First-principles data

We ran DFT-r2SCAN on V₄Ru₅In (space group P4/mmm) and found that its average V Bader charge is 1.14 e, its average Ru Bader charge is -0.99 e and its average In Bader charge is 0.38 e.
When MgZr₃Rh₂ (space group P4mm) is calculated with DFT-r2SCAN, the nearest-neighbour Zr–Rh distance is 2.76 Å and the nearest-neighbour Mg–Rh distance is 2.79 Å.
When C₁₇H₁₁ClO₂ (space group P2₁) is calculated with r2SCAN+rVV10, the elastic stiffness C11 is 23.7 GPa, the elastic stiffness C12 is 7.9 GPa, the elastic stiffness C13 is 6.4 GPa, the elastic stiffness C22 is 17.0 GPa, the elastic stiffness C23 is 7.9 GPa and the elastic stiffness C33 is 21.3 GPa.
When Li₂CuPa₂S₆ (space group C2/m) is calculated with DFT-r2SCAN, the nearest-neighbour Cu–S distance is 2.28 Å, the nearest-neighbour Li–S distance is 2.62 Å and the nearest-neighbour Pa–S distance is 2.63 Å.